Calculated properties

Calculations on tetragonal SmCo2N2 (I4/mmm, #139) with DFT (PBEsol) yield an E_f of -0.38 eV atom⁻¹. Calculations on hexagonal ThCuSi (P-6m2, #187) with DFT (r2SCAN) yield an E_f of -0.68 eV atom⁻¹. Calculations on orthorhombic Tl3OBr (Pmma, #51) with r2SCAN+rVV10 yield an E_f of -0.77 eV atom⁻¹. With DFT (r2SCAN), we obtain for tetragonal Co2Pd2Be3Al (P4/mmm, #123) an E_f of -0.49 eV atom⁻¹. Calculations on NdNi4Al (Cmmm) with DFT (r2SCAN) yield an E_f of -0.44 eV atom⁻¹. With r2SCAN+D4, we obtain for Ti2O3(TeO3) (P21) an E_f of -2.56 eV atom⁻¹. Calculations on hexagonal K3TaO4 (P-62m, #189) with DFT (r2SCAN) yield an E_f of -2.33 eV atom⁻¹. With r2SCAN+rVV10, we obtain for Zn3PICl2 (Pm) an E_f of -0.84 eV atom⁻¹. With DFT (r2SCAN), we obtain for hexagonal Pt2B (P63/mmc, #194) an E_f of -0.19 eV atom⁻¹. Calculations on cubic NiCd4 (Im-3m, #229) with DFT (r2SCAN) yield an E_f of -0.01 eV atom⁻¹. With DFT (r2SCAN), we obtain for tetragonal HgZn(SeCN)4 (I-4, #82) an E_f of 0.18 eV atom⁻¹. Calculations on tetragonal Mo2Tc3Ag3Zn4 (P4/mmm, #123) with DFT (r2SCAN) yield an E_f of 0.08 eV atom⁻¹. Calculations on rhombohedral CaAgCl3 (R3c, #161) with r2SCAN+rVV10 yield an E_f of -1.93 eV atom⁻¹. Calculations on K2PdH5 (P4/mmm) with r2SCAN+rVV10 yield an E_f of -0.29 eV atom⁻¹. With DFT (r2SCAN), we obtain for tetragonal Zr2Ru2SbTe (P-4m2, #115) an E_f of -0.74 eV atom⁻¹. Calculations on Li2SiN2 (I-42d) with DFT (r2SCAN) yield an E_f of -1.12 eV atom⁻¹. With DFT (r2SCAN), we obtain for tetragonal AcGaO3 (I4/mcm, #140) an E_f of -2.96 eV atom⁻¹. Calculations on SrYS2 (R-3m) with DFT (PBEsol) yield an E_f of -2.15 eV atom⁻¹. Calculations on orthorhombic NaPdAg (Imma, #74) with DFT (r2SCAN) yield an E_f of -0.16 eV atom⁻¹. Calculations on triclinic NaVMoO6 (P1, #1) with DFT (r2SCAN) yield an E_f of -2.26 eV atom⁻¹. With r2SCAN+rVV10, we obtain for AgScS2 (P-3m1) an E_f of -1.42 eV atom⁻¹. With r2SCAN+rVV10, we obtain for rhombohedral NaCdBr3 (R3c, #161) an E_f of -1.31 eV atom⁻¹. With PBE0, we obtain for chalcopyrite NaPN2 (I-42d) an E_f of -0.71 eV atom⁻¹. With DFT (r2SCAN), we obtain for cubic Cu3Al5 (F-43m, #216) an E_f of -0.17 eV atom⁻¹. Calculations on tetragonal CaCl (P4/nmm, #129) with DFT (r2SCAN) yield an E_f of -1.85 eV atom⁻¹. With r2SCAN+rVV10, we obtain for monoclinic BiTaO4 (C2/c, #15) an E_f of -2.47 eV atom⁻¹. Calculations on LiAuF4 (C2/m) with DFT (r2SCAN) yield an E_f of -1.89 eV atom⁻¹. Calculations on trigonal Na3NiGaSi (P-3m1, #164) with r2SCAN+rVV10 yield an E_f of -0.17 eV atom⁻¹. With r2SCAN+rVV10, we obtain for KClO2 (Cmcm) an E_f of -0.84 eV atom⁻¹. With DFT (r2SCAN), we obtain for SmO(OH) (R3m) an E_f of -2.68 eV atom⁻¹. With DFT (r2SCAN), we obtain for Cu2HgGeS4 (I-4) an E_f of -0.36 eV atom⁻¹. With rev-vdW-DF2, we obtain for hexagonal PbI2 (P63/mmc, #194) an E_f of -0.56 eV atom⁻¹. Experiment gives PbI2 (P-3m1) a formation enthalpy of -175.48 kJ/mol (298 K).